DFT results

compound  case  method  remark  d$_{min}$(Hf–O) [Å]  longest Hf-O bond distance [Å]  Hf–N bond length to the adsorbate [Å]
amorphous HfO$_{2}$ bearing 6.7 OH groups per square nanometer  surface Hf atom (bonded to 6 O, and to N of the adsorbate; 1.4 Å below the adsorbate-free surface's top heavy atom) beside intact adsorbed Sn(NMe2)4, coverage 0.84 × 10¹⁴ cm⁻²  r²SCAN+rVV10  one small patch, and a learned potential made the glass; at best metastable, as a reacted form is lower; a bond of the surface opens  2.05  2.26  2.39